DFT results

V_O× (site 2 of 4) in Nb₂HfSr₃O₉ [P4/mmm] (30-atom cell, chemical potentials of the pure elements) was studied in DFT-PBEsol, where its formation energy equals 6.3 eV.